At the LDA level, MnMo2Ta (space group Immm, No. 71) shows an average DOS within approximately ±0.2 eV of the Fermi level of 0.708 states/eV per atom and a Fermi velocity averaged over the Fermi surface of 5.180 10⁵ m/s.
At the r2SCAN level, AlTa2 (space group Fmmm, No. 69) (fixed Mo2Al cell) shows an average DOS within approximately ±0.2 eV of the Fermi level of 0.711 states/eV per atom, a Fermi velocity averaged over the Fermi surface of 4.786 10⁵ m/s, a free-carrier plasma energy averaged over all directions of 5.937 eV and a ρ × λ (directional average) of 8.344 10⁻¹⁶ Ω m².
At the r2SCAN+SOC level, ZnTa (space group P4/mmm, No. 123) shows an average DOS within approximately ±0.2 eV of the Fermi level of 0.392 states/eV per atom, a Fermi velocity averaged over the Fermi surface of 6.692 10⁵ m/s, a free-carrier plasma energy averaged over all directions of 5.779 eV, a basal-plane Drude plasma energy ħω_p of 6.581 eV, a ρ × λ (directional average) of 10.73 10⁻¹⁶ Ω m² and a resistivity–mean free path product in the basal plane of 8.478 10⁻¹⁶ Ω m².
At the vdW-DF-C09 level, ZnV2N (space group R-3m, No. 166) shows an average DOS within approximately ±0.2 eV of the Fermi level of 0.600 states/eV per atom and a Fermi velocity averaged over the Fermi surface of 3.158 10⁵ m/s.
According to rSCAN, WC-type tantalum carbide (shear strain of +2.25% between the [11-20] and [1-100] directions) has an average DOS within approximately ±0.2 eV of the Fermi level of 0.798 states/eV per atom and a Fermi velocity averaged over the Fermi surface of 3.758 10⁵ m/s.
According to optB86b-vdW, RuHf2 (space group P4/mmm, No. 123) has an average DOS within approximately ±0.2 eV of the Fermi level of 0.702 states/eV per atom.
According to r2SCAN, In4P2NSb (space group P3m1, No. 156) has an average DOS within approximately ±0.2 eV of the Fermi level of 0.102 states/eV per atom.
At the PBEsol level, ordered Ba0.5Sr0.5PdGa (space group P-3m1, No. 164) shows an average DOS within approximately ±0.2 eV of the Fermi level of 0.616 states/eV per atom, a G_VRH of 12.17 GPa, an isotropic Young's modulus in the Voigt–Reuss–Hill (VRH) scheme of 34.01 GPa, an elastic tensor component C11 of 91.72 GPa, an elastic tensor component C12 of 72.77 GPa and an elastic tensor component C13 of 38.15 GPa.
According to r2SCAN-L, ordered W0.75Mo0.25 (space group Cmmm, No. 65) (fixed W3Cr cell) has an average DOS within approximately ±0.2 eV of the Fermi level of 0.465 states/eV per atom and a Fermi velocity averaged over the Fermi surface of 7.820 10⁵ m/s.
According to PBEsol, SnHgSr (space group P63mc, No. 186) (-1% strain applied along the [0001] axis) has an average DOS within approximately ±0.2 eV of the Fermi level of 0.134 states/eV per atom, a strain energy per atom of 0.411 meV per atom and a σ (uniaxial, tension positive) of -0.456 GPa.
According to r2SCAN, Hf4AlN4 (space group I4/m, No. 87) (fixed ScHf4N4 cell) has an average DOS within approximately ±0.2 eV of the Fermi level of 0.350 states/eV per atom.
According to optB88-vdW, ordered Ba0.5Ca0.5Sr2InO (space group I4/mmm, No. 139) (shear strain of +3.38% between the [001] and [100] directions) has an average DOS within approximately ±0.2 eV of the Fermi level of 0.826 states/eV per atom.
At the LDA level, dimolybdenum nitride (Mo2N) (space group R-3m, No. 166) (P = 8 GPa) shows an average DOS within approximately ±0.2 eV of the Fermi level of 0.546 states/eV per atom and a Fermi velocity averaged over the Fermi surface of 4.335 10⁵ m/s.
At the PBEsol level, Ca2AuGa3 (space group Cm) (-2.4% uniaxial strain along [001]) shows an average DOS within approximately ±0.2 eV of the Fermi level of 0.366 states/eV per atom, a strain energy per atom of 3.087 meV per atom and a σ (uniaxial, tension positive) of -2.189 GPa.
At the r2SCAN+rVV10 level, RhAl3 (space group P63/mmc) (on the lattice of CoAl3) shows an average DOS within approximately ±0.2 eV of the Fermi level of 0.160 states/eV per atom.
According to LDA, Cu2GeSe2Te (space group Imm2, No. 44) has an average DOS within approximately ±0.2 eV of the Fermi level of 0.085 states/eV per atom.
At the MS-PBEl level, IrLa (space group P63/mmc, No. 194) shows an average DOS within approximately ±0.2 eV of the Fermi level of 0.404 states/eV per atom and a Fermi velocity averaged over the Fermi surface of 4.461 10⁵ m/s.
According to HSE06, Pd7Mn (space group Fm-3m, No. 225) (fixed MnFe7 cell) has an average DOS within approximately ±0.2 eV of the Fermi level of 0.495 states/eV per atom, a DOS spin polarization near EF of -71.14 % and a maximum local spin moment of 4.358 μB.
According to rSCAN, L12 CdPt3 has an average DOS within approximately ±0.2 eV of the Fermi level of 0.921 states/eV per atom.
According to PBEsol, Pt2Ta (space group Immm, No. 71) has an average DOS within approximately ±0.2 eV of the Fermi level of 0.507 states/eV per atom, a Fermi velocity averaged over the Fermi surface of 6.221 10⁵ m/s, a G_VRH of 121.7 GPa, an isotropic Young's modulus in the Voigt–Reuss–Hill (VRH) scheme of 319.5 GPa, a free-carrier plasma energy averaged over all directions of 6.075 eV and a ρ × λ (directional average) of 9.261 10⁻¹⁶ Ω m².
According to HSE06, Sn4NiPd (space group P4/mmm, No. 123) has an average DOS within approximately ±0.2 eV of the Fermi level of 0.346 states/eV per atom.
At the PBEsol level, RuTi3 (space group Fm-3m, No. 225) shows an average DOS within approximately ±0.2 eV of the Fermi level of 1.657 states/eV per atom, a Fermi velocity averaged over the Fermi surface of 3.058 10⁵ m/s, a DOS spin polarization near EF of -6.59 %, a G_VRH of 44.14 GPa, an isotropic Young's modulus in the Voigt–Reuss–Hill (VRH) scheme of 120.0 GPa and a maximum local spin moment of 0.541 μB.
At the r2SCAN level, AlSr3O (space group Pm-3m, No. 221) shows an average DOS within approximately ±0.2 eV of the Fermi level of 0.890 states/eV per atom, a free-carrier plasma energy averaged over all directions of 3.003 eV and a ρ × λ (directional average) of 21.42 10⁻¹⁶ Ω m².
According to rev-vdW-DF2, ZrTiCGe (space group P-6m2, No. 187) has an average DOS within approximately ±0.2 eV of the Fermi level of 0.390 states/eV per atom.
At the r2SCAN-L level, Nb4GePN2 (space group P-6m2, No. 187) shows an average DOS within approximately ±0.2 eV of the Fermi level of 0.501 states/eV per atom.
According to PBEsol, Ba2NiAuAs2 (space group P-6m2) has an average DOS within approximately ±0.2 eV of the Fermi level of 0.594 states/eV per atom, a G_VRH of 29.50 GPa, an isotropic Young's modulus in the Voigt–Reuss–Hill (VRH) scheme of 76.67 GPa, an elastic tensor component C11 of 117.5 GPa, an elastic tensor component C12 of 63.93 GPa and an elastic tensor component C13 of 34.55 GPa.
According to r2SCAN+D3(BJ)-ATM+SOC, Pd3Pt (space group Cmmm, No. 65) has an average DOS within approximately ±0.2 eV of the Fermi level of 1.724 states/eV per atom and a Fermi velocity averaged over the Fermi surface of 2.695 10⁵ m/s.
According to OFR2, CuNi2Ta (space group P4/mmm, No. 123) has an average DOS within approximately ±0.2 eV of the Fermi level of 1.013 states/eV per atom and a Fermi velocity averaged over the Fermi surface of 2.380 10⁵ m/s.
According to PBEsol+SOC, WRuCo2 (space group I-4m2) has an average DOS within approximately ±0.2 eV of the Fermi level of 1.111 states/eV per atom, a maximum local spin moment of 0.978 μB and a maximum absolute local orbital moment of 0.080 μB.
At the optB88-vdW level, RuNb2Ta (space group F-43m, No. 216) (fixed TaV2Ru cell) shows an average DOS within approximately ±0.2 eV of the Fermi level of 0.516 states/eV per atom and a Fermi velocity averaged over the Fermi surface of 5.654 10⁵ m/s.
According to HSE06, Mg3CuNi2 (space group P-3m1, No. 164) has an average DOS within approximately ±0.2 eV of the Fermi level of 0.366 states/eV per atom.
At the r2SCAN+SOC level, AuCa (space group Cmcm, No. 63) shows an average DOS within approximately ±0.2 eV of the Fermi level of 0.589 states/eV per atom and a Fermi velocity averaged over the Fermi surface of 5.074 10⁵ m/s.